Co3Ga in Cmcm by PET-OMat-S (machine-learned potential) -> GH 64.94 GPa, isotropic Young's modulus in the Voigt–Reuss–Hill (VRH) scheme 173.4 GPa, polycrystalline Poisson's ratio ν (Hill average) 0.335, polycrystalline longitudinal sound velocity 5.423 km s⁻¹, transverse sound velocity vt of the polycrystalline aggregate 2.701 km s⁻¹, Debye temperature (elastic) 399.8 K
Nb2TaAu2 in I4/mmm by PET-MAD-S 1.6 (machine-learned potential) -> GH 57.77 GPa, isotropic Young's modulus in the Voigt–Reuss–Hill (VRH) scheme 154.6 GPa, elastic constant C11 197.8 GPa, elastic constant C12 152.8 GPa, elastic constant C13 121.2 GPa, elastic constant C33 248.4 GPa
Mn2Co3Si in P63/mmc by PET-OMat-S (machine-learned potential) -> GH 55.19 GPa, isotropic Young's modulus in the Voigt–Reuss–Hill (VRH) scheme 144.7 GPa, elastic constant C11 212.0 GPa, elastic constant C12 121.0 GPa, elastic constant C13 73.19 GPa, elastic constant C33 199.1 GPa
RuCuZn2 in Pm-3m by MACE-MPA-0 (machine-learned potential) -> GH 41.00 GPa, isotropic Young's modulus in the Voigt–Reuss–Hill (VRH) scheme 111.6 GPa, maximum phonon frequency at Γ (simulation cell) 211.0 cm⁻¹, ΔE relative to the Fm-3m configuration -4.295 meV atom⁻¹, polycrystalline Poisson's ratio ν (Hill average) 0.361
Sc2PdCu in Fm-3m by PBEsol (remark: doubtful: differences from other cells or methods may come from unequal k-meshes, smearings or other settings) -> GH 41.26 GPa, isotropic Young's modulus in the Voigt–Reuss–Hill (VRH) scheme 110.2 GPa, elastic constant C11 155.0 GPa, elastic constant C12 89.32 GPa, elastic constant C44 48.05 GPa
Zr2RuNiBi2 in I-42d by SevenNet-0 (machine-learned potential) -> GH 20.38 GPa, isotropic Young's modulus in the Voigt–Reuss–Hill (VRH) scheme 57.70 GPa, elastic constant C11 159.4 GPa, elastic constant C12 92.15 GPa, elastic constant C13 90.78 GPa, elastic constant C33 157.9 GPa
Sr4SeTe3 in Cmmm, lattice parameters set to Ca4SeTe3 values by r2SCAN -> GH 31.67 GPa, isotropic Young's modulus in the Voigt–Reuss–Hill (VRH) scheme 82.07 GPa, polycrystalline Poisson's ratio ν (Hill average) 0.296, polycrystalline longitudinal sound velocity 4.480 km s⁻¹, transverse sound velocity vt of the polycrystalline aggregate 2.413 km s⁻¹
Ti3MoCu2 in P-3m1 by PET-OMat-S (machine-learned potential) -> GH 34.15 GPa, isotropic Young's modulus in the Voigt–Reuss–Hill (VRH) scheme 94.64 GPa, elastic constant C11 203.7 GPa, elastic constant C12 122.3 GPa, elastic constant C13 93.57 GPa, elastic constant C33 217.3 GPa
HfZrAg in P4/nmm by PET-MAD-S 1.6 (machine-learned potential) -> GH 44.30 GPa, isotropic Young's modulus in the Voigt–Reuss–Hill (VRH) scheme 115.9 GPa, elastic constant C11 143.6 GPa, elastic constant C12 61.94 GPa, elastic constant C13 91.50 GPa, elastic constant C33 135.8 GPa
Ca2Se3 in P-1 by LDA -> GH 20.50 GPa, isotropic Young's modulus in the Voigt–Reuss–Hill (VRH) scheme 54.11 GPa, polycrystalline Poisson's ratio ν (Hill average) 0.320, polycrystalline longitudinal sound velocity 4.245 km s⁻¹, transverse sound velocity vt of the polycrystalline aggregate 2.185 km s⁻¹
ZnRhSi2 in Pmmn by PET-OMat-S (machine-learned potential) -> GH 23.40 GPa, isotropic Young's modulus in the Voigt–Reuss–Hill (VRH) scheme 66.10 GPa, polycrystalline Poisson's ratio ν (Hill average) 0.412, polycrystalline longitudinal sound velocity 4.991 km s⁻¹, transverse sound velocity vt of the polycrystalline aggregate 1.927 km s⁻¹, Debye temperature (elastic) 265.1 K
Pb4SnSe2Te3 in R-3m by PET-OMat-S (machine-learned potential) -> GH 19.37 GPa, isotropic Young's modulus in the Voigt–Reuss–Hill (VRH) scheme 50.04 GPa, elastic constant C11 65.43 GPa, elastic constant C12 23.71 GPa, elastic constant C13 32.46 GPa, elastic constant C33 52.97 GPa
La2GaAl2Pb in P-6m2 by PET-MAD-S 1.6 (machine-learned potential) -> GH 35.08 GPa, isotropic Young's modulus in the Voigt–Reuss–Hill (VRH) scheme 89.76 GPa, elastic constant C11 120.5 GPa, elastic constant C12 51.30 GPa, elastic constant C13 47.55 GPa, elastic constant C33 85.69 GPa
PbTe in Cmcm by PBEsol -> GH 19.90 GPa, isotropic Young's modulus in the Voigt–Reuss–Hill (VRH) scheme 51.65 GPa, elastic constant C11 54.08 GPa, elastic constant C12 30.56 GPa, elastic constant C13 36.91 GPa, elastic constant C33 73.85 GPa; vs expt.: PbTe (cubic, Fm-3m): shear modulus = 22 GPa (293 K, polycrystal average from single-crystal data), Young's modulus = 56 GPa (polycrystal, 293 K)
Ba4YAsO8 in Cmmm by SevenNet-0 (machine-learned potential) -> GH 48.36 GPa, isotropic Young's modulus in the Voigt–Reuss–Hill (VRH) scheme 122.3 GPa, polycrystalline Poisson's ratio ν (Hill average) 0.265, polycrystalline longitudinal sound velocity 5.047 km s⁻¹, transverse sound velocity vt of the polycrystalline aggregate 2.854 km s⁻¹, Debye temperature (elastic) 368.9 K
Mg2AlSi2 in Immm by MACE-MPA-0 (machine-learned potential) -> GH 17.44 GPa, isotropic Young's modulus in the Voigt–Reuss–Hill (VRH) scheme 47.50 GPa, polycrystalline Poisson's ratio ν (Hill average) 0.361, polycrystalline longitudinal sound velocity 5.828 km s⁻¹, transverse sound velocity vt of the polycrystalline aggregate 2.714 km s⁻¹, Debye temperature (elastic) 344.2 K
PuTl3 in Pm-3m by PET-OMat-S (machine-learned potential) -> GH 19.91 GPa, isotropic Young's modulus in the Voigt–Reuss–Hill (VRH) scheme 51.23 GPa, maximum phonon frequency at Γ (simulation cell) 94.09 cm⁻¹, polycrystalline Poisson's ratio ν (Hill average) 0.287, polycrystalline longitudinal sound velocity 2.279 km s⁻¹, transverse sound velocity vt of the polycrystalline aggregate 1.246 km s⁻¹
Rb2GeSb2 in Ibam, lattice parameters set to Rb2SnSb2 values by PBEsol -> GH 6.58 GPa, isotropic Young's modulus in the Voigt–Reuss–Hill (VRH) scheme 16.46 GPa, polycrystalline Poisson's ratio ν (Hill average) 0.251, polycrystalline longitudinal sound velocity 2.276 km s⁻¹, transverse sound velocity vt of the polycrystalline aggregate 1.312 km s⁻¹
YCoAlGa in Cmc2_1 by PET-OMat-S (machine-learned potential) -> GH 38.99 GPa, isotropic Young's modulus in the Voigt–Reuss–Hill (VRH) scheme 101.8 GPa, polycrystalline Poisson's ratio ν (Hill average) 0.306, polycrystalline longitudinal sound velocity 4.908 km s⁻¹, transverse sound velocity vt of the polycrystalline aggregate 2.596 km s⁻¹, Debye temperature (elastic) 332.5 K
Sb2In2Se3Te3 in R3m by MACE-MPA-0+D3(BJ) (machine-learned potential) -> GH 14.23 GPa, isotropic Young's modulus in the Voigt–Reuss–Hill (VRH) scheme 37.01 GPa, elastic constant C11 62.41 GPa, elastic constant C12 31.65 GPa, elastic constant C13 19.37 GPa, elastic constant C33 33.35 GPa
SrNi3O4 in Pm-3n by rigid-ion Morse (force field) -> GH 38.69 GPa, isotropic Young's modulus in the Voigt–Reuss–Hill (VRH) scheme 104.9 GPa, elastic constant C11 284.6 GPa, elastic constant C12 38.81 GPa, elastic constant C44 13.09 GPa, polycrystalline Poisson's ratio ν (Hill average) 0.355
Rb2MgCdF6 in Fm-3m by PBEsol -> GH 33.00 GPa, isotropic Young's modulus in the Voigt–Reuss–Hill (VRH) scheme 84.97 GPa, elastic constant C11 122.2 GPa, elastic constant C12 38.88 GPa, elastic constant C44 28.22 GPa
LiVPtZn in F-43m by N12 -> GH 74.09 GPa, isotropic Young's modulus in the Voigt–Reuss–Hill (VRH) scheme 190.7 GPa, elastic constant C11 197.6 GPa, elastic constant C12 125.2 GPa, elastic constant C44 119.2 GPa, polycrystalline Poisson's ratio ν (Hill average) 0.287
FePdPtAu5 in Pmm2 by PET-OMat-S (machine-learned potential) (remark: not the ground state) -> GH 25.43 GPa, isotropic Young's modulus in the Voigt–Reuss–Hill (VRH) scheme 72.20 GPa, polycrystalline Poisson's ratio ν (Hill average) 0.420, polycrystalline longitudinal sound velocity 3.316 km s⁻¹, transverse sound velocity vt of the polycrystalline aggregate 1.233 km s⁻¹, Debye temperature (elastic) 163.2 K